crystal & functional & remark & eWF [eV] \\
\hline
Pt3Ta gate on Al2O3 & r²SCAN & a learned potential made the glass; this method failed a lab check: effective work function on HfO₂ & 4.641 \\